Imm2 Cu2SnTe3(121) on C2/c Ta2O5(100) was studied in r²SCAN+rVV10, where its shortest distance across equals 2.19 Å and its interface dipole equals 0.26 eV.
perovskite Ti₃AlC(110) deposited on trigonal CaMg₂Sb₂(0001) was studied in r²SCAN+rVV10, where its shortest distance across equals 2.74 Å and its interface dipole equals 0.68 eV.
Within r²SCAN+rVV10, Chevrel-phase Mo₃Te₄(10-11) deposited on orthorhombic AlGaN₂(010) [wurtzite (10-10)] is found to have a shortest distance across of 2.65 Å and an interface dipole of -0.14 eV.
rhombohedral As(0001) deposited on hexagonal Si₃N₄(0001) was studied in r²SCAN+rVV10, where its shortest distance across equals 1.90 Å and its interface dipole equals -0.90 eV.
Within r²SCAN+rVV10, Pnma SrRuO3(010) on P-4m2 InGaP2(001) [zincblende (100)] is found to have a shortest distance across of 1.83 Å and an interface dipole of 0.56 eV.
tetragonal Hf₅Te₄(110) deposited on trigonal AgScSe₂(10-14) was studied in r²SCAN+rVV10, where its shortest distance across equals 2.52 Å and its interface dipole equals -2.53 eV.
Within r²SCAN+rVV10, I4/mmm Hf3Te2(001) on P42/mmc PtS(110) is found to have a shortest distance across of 2.55 Å and an interface dipole of -1.69 eV.
orthorhombic TiSi(210) deposited on cubic Sc₂O₃(100) was studied in r²SCAN+rVV10, where its shortest distance across equals 1.86 Å and its interface dipole equals 2.59 eV.
α-Pt₂Si(100) deposited on tetragonal Cu₂S(101) was studied in r²SCAN+rVV10, where its shortest distance across equals 2.39 Å and its interface dipole equals 0.40 eV.
Within r²SCAN+rVV10, cubic Ir(100) deposited on ε-GaSe(0001) is found to have a shortest distance across of 2.49 Å and an interface dipole of 1.29 eV.
Within r²SCAN+rVV10, Pm-3n Nb3Sn(111) on P-3m1 SrMg2Sb2(0001) is found to have a shortest distance across of 2.81 Å and an interface dipole of 0.43 eV.
Pbam Ti9Se2(010) on P-3m1 SrMg2Bi2(0001) was studied in r²SCAN+rVV10, where its shortest distance across equals 2.70 Å and its interface dipole equals 0.78 eV.
Within r²SCAN+rVV10, orthorhombic BaPd(010) deposited on hexagonal AlN(10-10) is found to have a shortest distance across of 2.75 Å and an interface dipole of -2.08 eV.
Fm-3m PtIn2(110) on Cc Cu2SiS3(010) was studied in r²SCAN+rVV10, where its shortest distance across equals 2.38 Å and its interface dipole equals -0.50 eV.
α-MoGe₂(001) deposited on 6H SiC(0001)B was studied in r²SCAN+rVV10, where its shortest distance across equals 2.04 Å and its interface dipole equals -0.61 eV.
Within r²SCAN+rVV10, I41md NbAs(001) on P3121 AlAsO4(01-12) is found to have a shortest distance across of 2.12 Å and an interface dipole of -1.07 eV.
Within r²SCAN+rVV10, half-Heusler VFeSb(100) deposited on rock-salt NiO(100) is found to have a shortest distance across of 1.86 Å and an interface dipole of -0.15 eV.
Within r²SCAN+rVV10, rhombohedral Ni₃S₂(10-11) deposited on cubic CaSe(100) is found to have a shortest distance across of 2.46 Å and an interface dipole of 1.20 eV.
monoclinic NbSe₃(10-1) deposited on trigonal La₂O₃(0001) was studied in r²SCAN+rVV10, where its shortest distance across equals 2.63 Å and its interface dipole equals -0.05 eV.
Within r²SCAN+rVV10, hexagonal NbSi₂(10-10) deposited on cubic InSb(110) is found to have a shortest distance across of 2.72 Å and an interface dipole of -0.73 eV.
Within r²SCAN+rVV10, AlB2-type ThNi₂(10-11) deposited on wurtz-stannite Cu₂CdSiSe₄(010) is found to have a shortest distance across of 2.33 Å and an interface dipole of -0.99 eV.
Within r²SCAN+rVV10, orthorhombic Zr₂Se(010) deposited on hexagonal MoTe₂(0001) is found to have a shortest distance across of 2.94 Å and an interface dipole of -0.35 eV.
Within r²SCAN+rVV10, hexagonal WC(10-10) deposited on tetragonal Cu₂S(101) is found to have a shortest distance across of 1.79 Å and an interface dipole of 0.87 eV.
Within r²SCAN+rVV10, Fm-3m LaH2(110) on P-3m1 Ho2O2Se(0001) is found to have a shortest distance across of 2.22 Å and an interface dipole of -0.73 eV.